Computed values

rhombohedral GeSb₂Se₂Te₂ (R3m) was studied in r²SCAN+rVV10 (remark: doubtful), where its effective mass of electrons equals 0.13 m_e.
Within PBE+D3(BJ), monoclinic BiSbSe₂Te (C2/m) (remark: doubtful: the gap is so narrow that the bands may be inverted) is found to have an effective mass of electrons of 0.11 m_e.
Within DFT-LDA, orthorhombic Li₄C₂PN₃ (Amm2) is found to have an effective mass of electrons of 0.68 m_e.
Within DFT (PBE), monoclinic GaAl₃Sc₄In₂Y₂N₁₂ (C2) (remark: doubtful) is found to have an effective mass of electrons of 0.55 m_e.